First-principles data

compound  space group  theory  lattice constant a [Å]  lattice constant b [Å]  lattice constant c [Å]  density [g/cm³]  mean distance to the nearest neighbour [Å]  shortest distance from Hf to its first shell of neighbours [Å]
HfSn3O8  C222, no. 21  DFT (r2SCAN)  5.637  10.39  5.636  6.669  2.052  2.051